Computed values

Within PBE0-D3(BJ), gaseous GaMe is found to have a d_Ga-C (central atom-ligand bond) of 2.027 Å, an intrinsic atomic orbital charge on the central Ga of 0.37 e and a Q_Bader of the central Ga of 0.52 e. cyclo[CH2CH2CH2CH2CHCH] adsorbed on W(110) was studied in detailed balance with unit sticking on RPBE//rev-vdW-DF2 (remark: the same calculation in rev-vdW-DF2 missed its lab check on binding energies), where its log10 of the rate constant for desorption in s⁻¹ at 200 °C equals 12.4, its log10 of the rate constant for desorption in s⁻¹ at 300 °C equals 13.3 and its log10 of the rate constant for desorption in s⁻¹ at 400 °C equals 14.0. An Al atom (bonded to 2 C and Cl, and to O of the surface) of intact adsorbed AlMe2Cl on OH-terminated 4H-SiC(0001) (one OH per surface Si atom) (adsorbate coverage of 1.02 per nm²) was studied in HSE06 ΔSCF on r2SCAN+rVV10 geometries (remark: not checked against measurements; an idealized termination), where its ΔE_B(Al 2p3/2) relative to gaseous Me2AlCl (reference Al bound to 2 C and Cl) equals -2.36 eV. Within r2SCAN meta-GGA, a Zn atom (neighbours O at 2.04, 2.06, 2.17 and 2.21 Å; H at 1.65 Å; nearest metal Zn at 2.96 Å; 1.65 Å from the defect) at interstitial H (charge -1; as H on metal; nearest metals Zn at 1.7 Å, Zn at 1.8 Å, In at 2.8 Å, Zn at 2.9 Å and Zn at 3.1 Å) in non-crystalline In-Zn oxide of metal composition In:Zn = 1:1 (remark: not checked against measurements; a learned potential made the glass; usually not the lowest form at this charge; without the cell's charged background, about 0.2 eV higher per unit of positive charge; with the core hole its sign may differ) is found to have a Zn 1s XPS binding energy shift (initial-state approximation) referenced to the mean of all Zn sites in the defect-free film of 0.25 eV and an initial-state chemical shift of the Zn 1s XPS binding energy from the same atom's defect-free value of -0.60 eV. Within RPBE//rev-vdW-DF2, the surface reaction cyclo[C(CHCH)CHCHCHCHCH](ads) → cyclo[C(CHCH)CCHCHCHCH](ads) + H(ads) on Mo(321) (remark: not checked against measurements) is found to have a reaction energy with each species adsorbed separately of 0.13 eV. The reaction N-H* + Hf(MeCp)2Me2 → N-Hf(MeCp)Me2* + MeCpH (Hf(MeCp)2Me2 = dimethylbis(methylcyclopentadienyl)hafnium) on NH₂/NH₃-terminated AlN(0001), with NH₂ on 3/4 and NH₃ on 1/4 of the topmost Al atoms (supercell area 1.00 nm², p_gas = 10 Pa) was studied in transition-state theory on rev-vdW-DF2//r2SCAN+rVV10 (remark: this method missed its lab check on sticking probabilities; a higher saddle may lie on the way; a lower path may exist; crowded by its periodic images; the polar slab has an unscreened field; with estimated vibrations), where its log10(k/s⁻¹) from the adsorbed state at 250 °C equals -13.1. Cl substituting for Sc at the Σ3 (112)[1-10] symmetric tilt grain boundary in L12 Al3Sc (substituting for Sc 1.9 Å from the boundary plane, one solute atom per 1.64 nm²) was studied in r2SCAN meta-GGA (remark: not checked against measurements; the solute relaxes over 1 Å off that site), where its solute binding energy relative to a substitutional site in bulk Al₃Sc, negative if bound equals -0.17 eV. Within HSE06 on r2SCAN geometries, a Ga atom (bonded to 4 O; 3.61 Å from the defect) at an O vacancy holding two H (charge +2; as one H on metal and a hydroxyl; the missing O was bonded to 2 In and 2 Ga; nearest metals Ga at 1.8 Å, In at 2.0 Å, Ga at 2.4 Å, In at 2.6 Å and In at 3.7 Å) in a-InGaZnO₄ obtained at a quenching rate of 270 K ps⁻¹ (remark: such values missed their lab check; a learned potential made the glass) is found to have a ⁷¹Ga C_Q of 18.9 MHz. rutile TiO2 with 1 C for Ti in 8 formula units (stress-free, space group Cm) was studied in HSE06 on r2SCAN+rVV10 geometries (remark: not checked against measurements), where its theoretical electronic band gap equals 3.75 eV. The arsenic–nitrogen complex (AsC–NC) in cubic diamond (carbon) (charge state 0, Cs symmetry) was studied in RPBE at r2SCAN's lattice (remark: further local modes may be missing), where its ⟨d(N–C)⟩ over 2 C neighbors of the defect N equals 1.377 Å. Within HSE06 on r2SCAN geometries, an H atom (no metal; nearest O at 2.28 and 2.31 Å) with the most spin in its sphere at interstitial H (charge 0; as unbonded H; nearest metals Ga at 2.4 Å, Ga at 2.4 Å, Ga at 2.5 Å, Ga at 2.7 Å and Ga at 3.0 Å) in Ga₂O₃ in the amorphous phase (remark: a learned potential made the glass; this form is never the stable one in HSE06) is found to have a s-projected atomic spin population (PAW sphere) of 0.348 electrons. a rutile (100) TiO₂/HfO₂ SL (stress-free P2 phase, 3/3 cation-plane repeat, a, b, c directions of ideal rutile) was studied in DFT (PBEsol) (remark: the same calculation in PBEsol on the r2SCAN+rVV10 structure missed its lab check), where its electronic dielectric constant along a equals 5.55, its high-frequency dielectric constant along b equals 5.71 and its ε_∞ along c equals 6.01. Within r2SCAN+rVV10, Pca2₁ ZrO₂ with 6.25% Y on cation sites and 3.12% F on anion sites (fully relaxed, one Zr₃₀Y₂O₆₂F₂ special quasirandom structure (SQS), single-domain, x_1 along the long axis and x_3 along P, with P referenced to fluorite) (remark: not checked against measurements) is found to have a C44 of 85 GPa, a C55 of 85 GPa and a C66 of 119 GPa. Within ωB97M-V/SMD//B3LYP-D4, the cleavage of the Si–N bond of the silicon nitride cluster model Si(NH₂)₃-NH₂ by H₃PO₄ in aqueous solution (with 3 extra explicit water molecules and 1 M etchant, via an associative route) (remark: this method missed its lab check) is found to have a relative electronic energy of TS3 (Si–O bond forming, separated reactants = 0) of -137.6 kJ mol⁻¹, an electronic energy of INT4 (adduct) relative to the separated reactants of -170.8 kJ mol⁻¹, an electronic energy of the fourth transition structure (breaking of the Si–N bond) measured from the reactants at infinite separation of -123.1 kJ mol⁻¹ and a product complex (PC) electronic energy relative to infinitely separated reactants of -150.7 kJ mol⁻¹. Brittle cleavage on a (111) plane containing an interstitial hydrogen layer in copper (space group Fm3̄m, #225) (hydrogen sheet concentration 4.52/nm², equivalent to 1 in every 4 primitive planar cells, neutral supercell, split at an interlayer distance of 2.06 Å) was studied in PBEsol on rescaled r2SCAN geometries (remark: not checked against measurements), where its relaxed work of separation W_sep (both surfaces combined) equals 2.78 J/m². Within HSE06 hybrid DFT, a Si dangling bond (backed by one Ge, one O and one Si) near the interface of HfO₂/SiO₂ on Si₀.₅Ge₀.₅(001) strained to Si (0.6 Å into the Si₀.₅Ge₀.₅ from interface 1, its upper (001) face against SiO₂) (remark: one site in one model; one charge is only metastable; this method failed its lab check on Si and SiC) is found to have a Fermi level position above the Si₀.₅Ge₀.₅ VBM where the stable charge state changes between 0 and -1 of 0.83 eV, an E_C − E_t (0/-1, Si₀.₅Ge₀.₅) of -0.09 eV, an ε(0/-1) − E_VBM, a-SiO₂ of 5.32 eV, an E_c − E(0/-1), amorphous SiO₂ of 2.16 eV, an ε(0/-1) − E_VBM, a-HfO₂ of 4.53 eV and an E_c − E(0/-1), amorphous HfO₂ of 1.02 eV. the reaction in water of the HF₂⁻ anion with the silicon nitride model compound SiF₃-N(SiH₃)₂ to break the Si–N bond (with 3 extra explicit water molecules and 1 M etchant, via an associative route) was studied in ωB97M-V/SMD//B3LYP-D4 (remark: this method missed its lab check), where its electronic energy of the third intermediate (an adduct) with respect to the isolated reactants equals -150.1 kJ mol⁻¹, its electronic energy of the fourth transition structure (breaking of the Si–N bond) measured from the reactants at infinite separation equals -121.4 kJ mol⁻¹ and its product complex (PC) electronic energy relative to infinitely separated reactants equals -152.6 kJ mol⁻¹. an extra Cu atom in amorphous As2Se3 (charge -1, Fermi level at mid-gap, mean over cells' lowest sites) was studied in HSE06 on r2SCAN geometries (remark: not checked against measurements; a learned potential made the glass; the guest binds to a flaw of the glass in some cells), where its solution energy (atomic Cu reference) equals -3.29 eV. the gas-phase reaction Co(iPr-dad)2 → Co(iPr-dad) + iPr-dad (iPr-dad: 1,4-diisopropyl-1,4-diazabutadiene) was studied in a collision-limit estimate on ωB97M-V//PBE0-D3(BJ) with Lindemann falloff (remark: not checked against measurements; spin-contaminated; a ground state's spin is unsure), where its log10 of the upper-bound rate coefficient in s⁻¹ (300 °C, 100 Pa N₂ buffer gas) equals -6.2. a short-circuited SrIrO₃/PbZr₀.₅Ti₀.₅O₃/SrIrO₃ (001) capacitor with a tetragonal P4mm film and SrO-terminated electrodes (17 cation planes thick, ending in (Zr,Ti)O2, ordered alloy, cubic perovskite SrIrO3 strained to fit the film, abrupt single-domain model) was studied in spin-polarized r2SCAN+rVV10 on geometries relaxed without spin (remark: the same calculation in r2SCAN+rVV10 missed its lab check; sensitive to spin; a band edge is near the Fermi level in r2SCAN+rVV10, so carriers may spill into the film; includes any change in the interface's bonding), where its Δφ_Bn on switching P from pointing toward the electrode to pointing away from it equals 2.09 eV. pseudomorphic Ti on Ta(100) was studied in RPBE (remark: the same calculation in r2SCAN+rVV10 missed its lab check on wetting), where its energy per atom to add ML 1, referenced to strain-free bulk metal (negative if wetting) equals -0.54 eV, its energy per atom to add ML 2, referenced to strain-free bulk metal equals 0.22 eV, its energy per atom to add ML 3, referenced to strain-free bulk metal equals 0.11 eV, its areal energy cost of depositing the first monolayer from the bulk metal (negative if favorable) equals -0.78 J/m², its energy released per atom on forming the first monolayer from free gas-phase atoms (positive if exothermic) equals 5.35 eV and its first-monolayer subsurface energy relative to the surface overlayer, per atom (negative if burial is favoured) equals 0.78 eV. Within DD-PBE0, vacant O site in amorphous In–Zn oxide (In:Zn = 1:3) (Δμ = 0 relative to ½O₂, E_F = CBM, sample 1 with 153 atoms) (remark: a learned potential made the glass; not checked against measurements) is found to have a sum of the lowest formation energy and the long-range migration barrier, charge +2 of 3.69 eV. H interstitial in amorphous Ga-Zn-O (Ga:Zn = 1:2) (Δμ = 0 relative to ½H₂, E_F = CBM, sample 4 with 156 atoms) was studied in DD-PBE0 (remark: a learned potential made the glass; the activation energy is too high, to judge by measurements), where its sum of the lowest formation energy and the long-range migration barrier, charge +1 equals 1.21 eV. the gas-phase reaction MoMe5 → MoMe4 + Me was studied in a collision-limit estimate on PBE0-D3(BJ) (remark: not checked against measurements), where its log10 k_∞ (s⁻¹), upper bound, 200 °C equals 4.5, its log10 k_∞ (s⁻¹), upper bound, 300 °C equals 6.9 and its log10 k_∞ (s⁻¹), upper bound, 400 °C equals 8.5.